DFT results

GaAl3P2Sb2 [P-4m2], +2% uniaxial strain along [001] by DFT-PBEsol (remark: doubtful) → average ε∞ 11.43, mean long-wavelength refractive index 3.381
Sr3CaS3O [P4/mmm] by SG4 → average ε∞ 4.881, mean long-wavelength refractive index 2.209, optical birefringence (extraordinary minus ordinary) 0.001
NaLi3Sn2O6 [P1] by DFT (r2SCAN) → average ε∞ 3.076, mean long-wavelength refractive index 1.754
BaMg3SnN4 [Cm] by DFT-PBEsol (remark: doubtful) → average ε∞ 6.715, mean long-wavelength refractive index 2.591
SrCaGe2Se4 [P2/m], +1.2% biaxial strain in the (001) plane by DFT-PBEsol (remark: doubtful) → average ε∞ 10.55, mean long-wavelength refractive index 3.248
BVO4 [I41/amd] by DFT-PBEsol (remark: doubtful) → average ε∞ 10.38, average κL at 300 K 36.99 W/(m K), κph(300 K) perpendicular to the c axis 32.80 W/(m K), phonon thermal conductivity along the c-axis at 300 K 45.35 W/(m K), isotropic average of the lattice thermal conductivity tensor at 300 K in the absence of isotopic disorder 37.22 W/(m K), mean long-wavelength refractive index 3.223
Ca3MgF8 [Immm], on the lattice of MgCd3F8 by DFT (r2SCAN) → average ε∞ 2.037, mean long-wavelength refractive index 1.427
CaInGeH [P3m1] by DFT-PBEsol (remark: doubtful) → average ε∞ 17.47, mean long-wavelength refractive index 4.179